- Nb3B4 (Immm): PBEsol + Boltzmann transport (remark: the same calculation in r2SCAN missed its lab check) phonon-limited resistivity at 295 K (along a) 7.24 μΩ cm, phonon-limited resistivity at 295 K (along b) 9.35 μΩ cm, phonon-limited resistivity at 295 K (along c) 10.3 μΩ cm, phonon-limited resistivity at 295 K (averaged over directions) 8.76 μΩ cm
- rock-salt yttrium monosulphide: RPBE + Boltzmann transport (remark: the same calculation in r2SCAN missed its lab check) phonon-limited resistivity at 295 K 30.1 μΩ cm, phonon-limited resistivity at 373 K 38.4 μΩ cm